First-principles data

Calculations on the reaction SiH2Cl* + H* → SiH2* + HCl(g) (elimination from an adsorbed fragment; the group's Cl leaves with the other site's H, and its Si atom bonds to that site) at neighbouring atoms of two dimers in one row (Ge-SiH2Cl and Ge-H) on hydrogen-passivated (2×1) reconstruction of the silicon (001) surface, outside the reaction site (2.36 nm² cell) with transition-state theory on r2SCAN+rVV10 (remark: not checked against measurements) yield a log10 k (s⁻¹) for barrier crossing from the initial state of the path, 400 °C of -6.4, a log10 k (s⁻¹) for barrier crossing from the initial state of the path, 600 °C of -1.9, a log10 k (s⁻¹) for barrier crossing from the initial state of the path, 800 °C of 1.0 and a log10 k (s⁻¹) for barrier crossing from the initial state of the path, 1000 °C of 2.9.